First-principles data

LiTl3Ce2Se6 [C2/m] by r²SCAN+rVV10 -> calculated least direct gap with spin-orbit coupling 0.55 eV
TlZnRhF6 [Imma] by r2SCAN meta-GGA -> calculated least direct gap with spin-orbit coupling 1.79 eV
KNaSnBr6 [P-31c] by r²SCAN+rVV10 -> calculated least direct gap with spin-orbit coupling 2.36 eV
Cs2O4Te [Pnma, no. 62] by r2SCAN meta-GGA -> calculated least direct gap with spin-orbit coupling 3.75 eV
AcAl3CaO7 [P2_1, no. 4] by r2SCAN meta-GGA -> calculated least direct gap with spin-orbit coupling 4.76 eV
Sr11InSb9 [Iba2] by r²SCAN+rVV10 -> calculated least direct gap with spin-orbit coupling 1.20 eV
Hg2MgRb2Se4 [C2/m, no. 12] by r²SCAN+rVV10 -> calculated least direct gap with spin-orbit coupling 1.22 eV
Ga4O8RaSr [Imm2, no. 44] by r2SCAN meta-GGA -> calculated least direct gap with spin-orbit coupling 3.75 eV
Ag2BaCl6Pb [R3, no. 146] by r²SCAN+rVV10 -> calculated least direct gap with spin-orbit coupling 2.64 eV
Na5PaO5 [C2/m] by r2SCAN meta-GGA -> calculated least direct gap with spin-orbit coupling 2.72 eV
GeSbP [Pm] by r²SCAN+rVV10 -> calculated least direct gap with spin-orbit coupling 0.31 eV
Cl8Pa2Se [C2/m, no. 12] by r²SCAN+rVV10 -> calculated least direct gap with spin-orbit coupling 1.57 eV
Br6Cs2Pb [Fm-3m, no. 225] by r²SCAN+rVV10 -> calculated least direct gap with spin-orbit coupling 0.43 eV
O7Pd2Tl2 [Fd-3m, no. 227] by r2SCAN meta-GGA -> calculated least direct gap with spin-orbit coupling 1.43 eV
MgO21P6Ta2 [P2_1/c, no. 14] by r2SCAN meta-GGA -> calculated least direct gap with spin-orbit coupling 4.09 eV
Cl6CsMgSb [P312, no. 149] by r²SCAN+rVV10 -> calculated least direct gap with spin-orbit coupling 3.53 eV
B8Ba4O19Te [Cc, no. 9] by r2SCAN meta-GGA -> calculated least direct gap with spin-orbit coupling 4.52 eV
S3Tl2 [Cmc2_1, no. 36] by r²SCAN+rVV10 -> calculated least direct gap with spin-orbit coupling 0.82 eV
HgO4Rb2Te [I-4, no. 82] by r²SCAN+rVV10 -> calculated least direct gap with spin-orbit coupling 3.31 eV
AgRbSTe2Zr [P2_1/m, no. 11] by r²SCAN+rVV10 -> calculated least direct gap with spin-orbit coupling 0.30 eV
C6H4IN3 [P2_1/c, no. 14] by r²SCAN+rVV10 -> calculated least direct gap with spin-orbit coupling 3.11 eV
BO8Pb4V [P2_1/c, no. 14] by r2SCAN meta-GGA -> calculated least direct gap with spin-orbit coupling 3.09 eV
Ca3PbSe4 [Cmmm] by r²SCAN+rVV10 -> calculated least direct gap with spin-orbit coupling 2.29 eV
K2SrOsO6 [I4/m] by r2SCAN meta-GGA -> calculated least direct gap with spin-orbit coupling 1.27 eV